First-principles data

| crystal | symmetry | case | functional | remark | result |
|---|---|---|---|---|---|
| amorphous InGaZnO_x (In/Ga/Zn molar ratio 3/1/2) | - | Ga atom (bonded to 4 O; 3.88 Å from the defect) at an O vacancy (charge 0; the missing O was bonded to 4 In; nearest metals In at 2.0 Å, In at 2.1 Å, In at 2.2 Å, In at 2.6 Å and Ga at 3.5 Å) | HSE06 on r²SCAN geometries | such values missed their lab check; a learned potential made the glass; includes a lasting rearrangement of the glass | quadrupole coupling C_Q of ⁷¹Ga 12.5 MHz |
| NH2 on the (110) surface of molybdenum precovered with 6.2 iodine atoms per nm² | - | 1.12 nm² cell | RPBE//rev-vdW-DF2 | the same calculation in rev-vdW-DF2 missed its lab check on clean surfaces | formation energy (against NH3(g) and H2(g)) -0.17 eV; change in adsorption energy from the clean surface (positive if weaker) 0.56 eV |
| rupture of the Si–N linkage of Si(NH2)2(OH)–N(SiH3)2 (a molecular model of silicon nitride) by H3PO4 and H3O⁺ acting together in water | - | 3 further explicit waters, etchant at 1 mol/L, its parts already together, associative path | PBE0-D3(BJ)/SMD//B3LYP-D4 | this method missed its lab check | Gibbs energy of the reactant complex relative to the separated reactants (25 °C) -27.0 kJ/mol; Gibbs energy of the first intermediate relative to the separated reactants (adduct, 25 °C) -35.9 kJ/mol; Gibbs energy of the second transition state relative to the separated reactants (H transfer, 25 °C) -34.1 kJ/mol; Gibbs energy of the second intermediate relative to the separated reactants (adduct, 25 °C) -74.8 kJ/mol; Gibbs energy of the third transition state relative to the separated reactants (Si-O forms and H transfer, 25 °C) -44.6 kJ/mol; Gibbs energy of the third intermediate relative to the separated reactants (adduct, 25 °C) -56.9 kJ/mol |
| Co(CO)4 on Si-terminated CoSi2(111) with 5.4 Co atoms per nm² preadsorbed | - | 1.12 nm² cell | RPBE//rev-vdW-DF2 | the same calculation in rev-vdW-DF2 missed its lab check on clean surfaces; an adsorbed state may be short-lived; it may split as it lands | adsorption energy (negative if bound) -1.76 eV; change in adsorption energy from the clean surface (positive if weaker) -1.18 eV |
| amorphous oxide of In and Zn in the atomic ratio 5:1 | - | O atom (bonded to 3 In and 1 Zn; 2.96 Å from the defect) at an O vacancy (charge +2; the missing O was bonded to 3 In and 1 Zn; nearest metals Zn at 1.3 Å, In at 2.3 Å, In at 2.4 Å, In at 2.9 Å and Zn at 3.2 Å) | HSE06 on r²SCAN geometries | such values missed their lab check; a learned potential made the glass; includes a lasting rearrangement of the glass | quadrupole coupling C_Q of ¹⁷O 4.89 MHz |
| otherwise hydrogen-terminated Si(110) surface | - | reaction AsH2* + H* → AsH* + H2(g) (elimination from an adsorbed fragment; the group's H leaves with the other site's H) at two bonded surface atoms (Ge-AsH2 and Ge-H), 1.25 nm² cell | HSE06-D3(BJ)//r²SCAN+rVV10 | not checked against measurements | reaction energy (to the separated products, at the best site found) 1.39 eV |
| the aqueous equilibrium [As(C2H4NO2)(OH)2] + C2H5NO2 ⇌ [As(C2H4NO2)2(OH)] + H2O | - | ligand, in any protonation state: glycinate | r²SCAN-D4/SMD//B3LYP-D4 with no outer waters | not checked against measurements, and ωB97M-V/SMD's mean absolute error on binding constants is 9.3 log units | log10 of the equilibrium constant at 25 °C -3.5 |
| previously adsorbate-free (110) face of rutile-structure GeO2 loaded with 0.9 HF per square nanometer | - | 1.07 nm² cell | RPBE//r²SCAN+rVV10 | sensitive to the slab's thickness | shift of the vacuum level from the unmodified surface (against the potential deep in the slab) -0.08 eV |
| gaseous CoH2(SiHCl2)(PF3)3 | - | - | ωB97X-D3(BJ) | - | dipole moment 2.70 D |
| BaZrO3 (perovskite, 8 f.u.) with 1 Sc-for-Zr and 1 Nb-for-Zr substitutions | - | lowest arrangement found, stress-free, space group C2/m | PBEsol | not checked against measurements | lowest zone-center optical phonon (40-atom cell, no LO-TO splitting) 36 cm-1; highest zone-center optical phonon (40-atom cell, no LO-TO splitting) 794 cm-1 |
| amorphous InGaZnO_x (In/Ga/Zn molar ratio 5/1/3) | - | O atom (neighbours Ga at 1.81 Å (which has 4 O), In at 2.10 Å (5 O), In at 2.16 Å (6 O)), defect-free, quenched sample 5 | r²SCAN ΔSCF | not checked against measurements; a learned potential made the glass | core-level O 1s binding-energy shift (relative to its element's mean in the defect-free film) 0.18 eV |
| V_O near the interface of SiO2 on Si0.75Ge0.25(110), Si0.75Ge0.25 lattice-matched in plane to Si | - | 0.1 Å into the Si0.75Ge0.25 from interface 1, total charge 0, reaction: Si-Si + H2O → Si-OH + H-Si | HSE06 | one path at one site in one model; an end point may not be fully relaxed; not checked against measurements | energy of the initial state relative to the neutral site alone and H2O in the gas 0.14 eV; energy of the transition state relative to the neutral site alone and H2O in the gas 1.64 eV; energy of the final state relative to the neutral site alone and H2O in the gas -0.37 eV |
| the gas-phase silylation MoOF4 + SiH2Cl2 → MoO(SiHCl2)F3 + HF | - | - | transition-state theory with Eckart tunneling on r²SCAN-D4//ωB97X-D3(BJ) (ωB97X-V for some structures) | not checked against measurements | log10 of the rate constant in cm³ molecule⁻¹ s⁻¹ (100 °C, high-pressure limit) -39.2; log10 of the rate constant in cm³ molecule⁻¹ s⁻¹ (200 °C, high-pressure limit) -34.0; log10 of the rate constant in cm³ molecule⁻¹ s⁻¹ (300 °C, high-pressure limit) -30.5; log10 of the rate constant in cm³ molecule⁻¹ s⁻¹ (400 °C, high-pressure limit) -28.0 |
| wurtzite GaN | P63mc | Si on Ga's site next to a vacancy of Ga, net spin 2 μB at charge 0 and 1 μB at charge -1 | r²SCAN + one-dimensional multiphonon theory with HSE06 coupling | the spin is unsure; from an extrapolated curve; such values missed their lab check badly, and real capture can be far faster | direct multiphonon capture cross-section at 300 K (electron capture at charge 0) 3.4e-24 cm² |
| surface-fluorinated bixbyite In2O3(111) (3.4 F_br/nm²) | - | surface O atom (bonded to Mo of the adsorbate; 3.0 Å above the adsorbate-free surface's top heavy atom) beside reacted MoF6 (split into F5MoO (with O from the slab, on In) and F (on In)), coverage 0.56 per nm² | r²SCAN ΔSCF on r²SCAN+rVV10 geometries | its lab check passed, but had no case like this; other products may be lower; less sure, as electrons probably drifted into a level that the hole pulls down | core-level O 1s binding energy (from the vacuum level of the adsorbate-free surface, calibrated to one measured line) 537.59 eV; core-level O 1s binding-energy shift (relative to the substrate's own line) 2.20 eV; final-state (screening) part of the O 1s shift (relative to the substrate's own line) 0.17 eV |
| AlAs (space group F-43m) doped with Sn to 1.4×10²¹ cm⁻³ (6.25% substitution of Al) | - | periodic array of neutral dopants, at the undoped r2SCAN lattice, no spin-orbit coupling | TASK on r²SCAN geometries | not checked against measurements; its carriers are neither clearly free nor bound | calculated mean energy of the majority-spin Sn s level in the gap (above the valence band edge) 2.39 eV; calculated bottom of the majority-spin Sn s level in the gap (above the valence band edge) 2.19 eV; calculated top of the majority-spin Sn s level in the gap (above the valence band edge) 2.49 eV; filling of the majority-spin Sn s level in the gap 90 %; share on Sn of the majority-spin Sn s level in the gap 31 % |
| a-SiO2 with 4.1 surface OH sites per nm² | - | etch step (*O)3SiF + HF(g) + MeOH(g) → (*O)2SiF2 + *OH + CH3OH(g) (HF breaking the Si-O back bond, with MeOH as the proton's relay), at the Si that starts bonded to F at 1.58, O at 1.60, O at 1.61 and O at 1.63 Å, whose 1.63 Å bond breaks, 1.45 nm² cell | transition-state theory on rev-vdW-DF2//r²SCAN+rVV10 | r2SCAN+rVV10 missed its lab check on barriers; one patch of a glass that a learned potential made; one site of one small amorphous model; the reference surface relaxed to a lower form; the surface is metastable, as it has a lower form | log10 of the rate constant of crossing the barrier in s⁻¹ (from the adsorbed state, 25 °C) 0.7; log10 of the rate constant of crossing the barrier in s⁻¹ (from the adsorbed state, 250 °C) 5.4; log10 of the rate constant of crossing the barrier in s⁻¹ (from the adsorbed state, 600 °C) 8.0 |
| Si(100)-(2×1) with two F atoms per dimer, one at each end | - | surface Si atom (bonded to H and 3 Si; 1.5 Å below the adsorbate-free surface's top heavy atom) beside reacted SiH3(NiPr2) (split into C6H16FNSi (with F from the slab, with no bond to the surface) and H (on Si)), coverage 0.85 per nm² | r²SCAN+rVV10 | other products may be lower | bond length Si-H 1.48 Å; shortest bond length Si-Si 2.35 Å; longest bond length Si-Si 2.41 Å |
| ZnMgO2 | Pmc21 | phosphorus on the magnesium site, an ordered alloy, with the pure elements as reservoirs | HSE06 | not checked against measurements | formation energy with Fermi level in mid gap 0.49 eV; most stable charge with Fermi level in mid gap 3 e; formation energy with Fermi level at valence band top (charge +3) -5.31 eV; formation energy with Fermi level at valence band top (charge +2) -2.19 eV; formation energy with Fermi level at valence band top (charge +1) 1.19 eV |
| reactant complex of the gas-phase protolysis Cu(P(CH3)3)(acac) + HCOOH → Cu(P(CH3)3)(HCOO) + Hacac | - | singlet; Hacac: acetylacetone (enol), acac: acetylacetonate | r²SCAN-D4//ωB97X-D3(BJ) | not checked against measurements | enthalpy at 298 K relative to the separated reactants -64.4 kJ/mol |
| GaInZnO4 | R3m | silver on the gallium site, ordered model, neutral, averaged over directions | HSE06 (partly with r²SCAN force constants) + T-matrix and Boltzmann transport | the same calculation in r2SCAN missed its lab check; the real, disordered material conducts heat much less well | lattice thermal conductivity at 300 K (1e17 defects/cm³) 24.6 W/(m K); lattice thermal conductivity at 300 K (1e18 defects/cm³) 24.5 W/(m K); lattice thermal conductivity at 300 K (1e19 defects/cm³) 23.7 W/(m K); lattice thermal conductivity at 300 K (1e20 defects/cm³) 19.8 W/(m K); lattice thermal conductivity at 300 K (1e21 defects/cm³) 12.2 W/(m K) |
| HfO2 | - | PKA on the O sublattice, monoclinic baddeleyite structure, axes a < b < c, β = 99°, bonded to 3 Hf, 192-atom cell at 0 K, kicked along [0.56 1 0.7], 55° from pointing at a bonded neighbour, on a line that passes 0.8 Å from the O atom 2.7 Å ahead | r²SCAN molecular dynamics | this method missed its lab check in oxides; from the kinematics of one head-on collision with a free atom | minimum H ion energy to give the threshold recoil (for any lasting damage) 153 eV; minimum He ion energy to give the threshold recoil (for any lasting damage) 53.4 eV; minimum B ion energy to give the threshold recoil (for any lasting damage) 35.5 eV; minimum F ion energy to give the threshold recoil (for any lasting damage) 34.5 eV; minimum Ar ion energy to give the threshold recoil (for any lasting damage) 41.9 eV; minimum As ion energy to give the threshold recoil (for any lasting damage) 59.0 eV |
| β-Ga2O3 | - | pair made of an oxygen vacancy and tin on the gallium site, on the Ga site with 6 O neighbours at a mean 2.00 Å and the O site with 4 Ga neighbours at a mean 2.01 Å, net spin 1 μB at charge +2 and 0 μB at charge +1, in a metastable form at charge +2 and +1 | HISS | one charge is never the lowest (negative U); the pair isn't bound at some charges; this method missed its lab check | transition level above valence band (+2/+1) 3.21 eV; transition level below conduction band (+2/+1) 2.18 eV |
| amorphous In-Zn oxide (In:Zn = 1:3) | - | O atom (bonded to 4 Zn; 3.85 Å from the defect) at interstitial H (charge +1; as a hydroxyl; nearest metals Zn at 2.3 Å, In at 2.5 Å, In at 2.5 Å, In at 2.7 Å and In at 2.8 Å) | r²SCAN | such values missed their lab check; a learned potential made the glass | quadrupole coupling C_Q of ¹⁷O 1.54 MHz; field-gradient asymmetry η 0.51 |
| wurtzite AlN with Ca on 16.7% of the cation sites and Hf on 16.7% of the cation sites | - | (0001) film at -1% biaxial strain, one quasi-random Al32Ca8Hf8N48 cell, uniform polarization reversal through the layered hexagonal structure | HSE06 on r²SCAN+rVV10 geometries | not checked against measurements | switching barrier 380.2 meV per formula unit |
| amorphous InGaZnO_x (In/Ga/Zn molar ratio 3/2/1) | - | In atom (bonded to 6 O; 3.08 Å from the defect) at an O vacancy (charge +2; the missing O was bonded to 1 Ga and 3 Zn; nearest metals Zn at 2.4 Å, Zn at 2.5 Å, Zn at 2.6 Å, Ga at 2.7 Å and In at 3.1 Å) | r²SCAN | such values missed their lab check, which had only other elements; a learned potential made the glass | quadrupole coupling C_Q of ¹¹⁵In 292 MHz; field-gradient asymmetry η 0.86 |
| otherwise bare InP(110) | - | reaction CH3* + H* → CH4(g) (recombinative desorption) at two top atoms that face each other across a trough (In-CH3 and P-H), 1.47 nm² cell | RPBE//r²SCAN+rVV10 | r2SCAN+rVV10 missed its lab check on barriers | activation barrier 1.16 eV; reverse barrier (from the adsorbed products) 1.91 eV |
| one Se atom on free-standing monolayer h-BN with a vacancy cluster of one B and its three nearest neighbours | - | - | transition-state theory on rev-vdW-DF2 on r²SCAN+rVV10 geometries | not checked against measurements; bonds of the sheet break open; only between two bound sites, not for getting free; leaving the opening costs more; rough, by a factor of ten or more; no tunnelling | log10 of the rate of crossing the barrier through the sheet in s⁻¹ (from where it lands, 25 °C) -6.6; log10 of the rate of crossing the barrier through the sheet in s⁻¹ (from where it lands, 400 °C) 3.9 |
| the aqueous cleavage of the Si-N bond of Si(SiH3)2(NH2)-NHSiH3 (a cluster model of silicon-rich nitride) by water (helped by H3PO4) | - | 3 further explicit waters, etchant at 1 mol/L, associative path | r²SCAN-D4/SMD//B3LYP-D4 | this method missed its lab check | Gibbs energy of the fourth intermediate relative to the separated reactants (adduct, 25 °C) -11.9 kJ/mol; Gibbs energy of the fifth transition state relative to the separated reactants (Si-O breaks, 25 °C) 12.6 kJ/mol; Gibbs energy of the fifth intermediate relative to the separated reactants (adduct, 25 °C) -14.6 kJ/mol; Gibbs energy of the product complex relative to the separated reactants (25 °C) -38.2 kJ/mol |
| gaseous Co(CO)(NO)(SMe2) | - | name: carbonyl(dimethyl sulfide)(nitrosyl)cobalt | binary-encounter-Bethe (BEB) theory on G0W0 levels//ωB97X-D3(BJ) | not checked against measurements; spin-contaminated | total electron-impact ionization cross section at 8 eV 0.106 Å²; total electron-impact ionization cross section at 10 eV 0.759 Å²; total electron-impact ionization cross section at 12 eV 1.60 Å²; total electron-impact ionization cross section at 15 eV 3.04 Å²; total electron-impact ionization cross section at 20 eV 6.87 Å²; total electron-impact ionization cross section at 30 eV 13.0 Å² |
| the reaction HCN* → CN* + H* on Al/Cu-terminated θ-CuAl2(101) | - | - | harmonic transition-state theory on r²SCAN+rVV10//rev-vdW-DF2 | the same calculation in rev-vdW-DF2 missed its lab check on barriers; a much lower path may exist | log10 of the forward rate constant in s⁻¹ (200 °C) 1.2; log10 of the forward rate constant in s⁻¹ (300 °C) 3.6; log10 of the forward rate constant in s⁻¹ (400 °C) 5.2; log10 of the backward rate constant in s⁻¹ (300 °C, per site at unit coverages) 2.9; log10 of the reaction probability per collision from the gas (300 °C) -0.4 |
| the transition state of the gas-phase protolysis Al(CH3CH(CH3)O)(CH3)2 + PH3 → Al(CH3)2(PH2) + CH3CH(CH3)OH | - | singlet path | ωB97X-D3(BJ) | - | H-O distance (forming bond) 1.27 Å; H-O Mayer bond order (forming bond) 0.36 |